First-principles data

Q: What does DFT-PBE give for La2Pt2BiSb (#115)?
A: The cell volume per atom is 28 Å³/atom.

Q: What does DFT-PBEsol give for Cs3KPd2Cl8 (#69)?
A: The cell volume per atom is 34 Å³/atom.

Task: estimate the PET-OMAD-S (machine-learned potential) result for TiIrSi2 (#26).
Answer: ΔE_f -0.6 eV per atom

As measured, BaTiO3 (P4mm) has a = 3.98, c = 4.01 Å (tetragonal perovskite, 298 K) and a density of 6.017 g/cm³.
Q: What does DFT-PBE give for tetragonal barium titanium oxide (#99)?
A: The lattice parameter a is 3.996 Å, the cell length c is 4.227 Å, the volumetric mass density is 5.736 g/cm3, the average nearest-neighbor distance is 2.093 Å and the avg. distance from Ba to its 4 NNs is 2.820 Å.

Task: estimate the DFT-PBEsol result for a neutral Ga-site vacancy (next to 3 N) in Ga4N2PAs (#156) (32-site supercell, all Δμ = 0 relative to the elemental phases) (remark: doubtful: it includes the strain energy of another functional's geometry).
Answer: defect formation energy 3.1 eV

Task: estimate the GFN1-xTB (tight binding) result for NbW2SnS8 (#187) (remark: doubtful: it relaxed to a cell whose proportions differ from the given one's by over 8%).
Answer: density of states N(E) averaged over approximately E_F ± 0.4 eV 0.284 states/eV per atom

Q: What does DFT-PBEsol give for the (10-10) surface of Ru3Co2NiAl6 (P-3m1) (3.6 Å film)?
A: The average nearest-neighbor distance is 2.391 Å, the slab thickness between the outermost nuclei is 2.877 Å and the shortest interatomic distance d_min is 2.314 Å.

Q: What does DFT-PBE give for YAlInN3(11-20) surface (#156) (9.7-Å-thick slab)?
A: The EA is 3.0 eV.

Q: What does DFT (LDA) give for NiPd (#166)?
A: The density of states N(E) averaged over approximately E_F ± 0.2 eV is 1.584 states/eV per atom, the mean magnitude of the group velocity on the Fermi surface is 2.986 10⁵ m/s, the spin polarization near E_F is -74.49 % and the largest on-site spin moment is 0.816 μB.

Task: estimate the DFT-r2SCAN result for Hf2GeSiTe2 (#115).
Answer: density of states N(E) averaged over approximately E_F ± 0.4 eV 0.133 states/eV per atom

When the (10-10) surface of ZnO (P63mc) is measured, the electron affinity is 4.6 eV (single crystal, (10-10) face, sputtered and annealed, extrapolated to time zero after annealing, ARUPS).
Q: What does DFT-PBE give for wurtzite zinc monoxide(10-10) surface (#186) (14.2-Å-thick slab)?
A: The EA is 5.0 eV.

Q: What does DFT-PBE give for CsRbFCl(110) surface (#99) (6.3-Å-thick slab)?
A: The EA is 1.2 eV.